First-principles data

crystal	symmetry	theory	calculated Eg (direct) [eV]
Ga2BaAs2	#14	PBE	1.336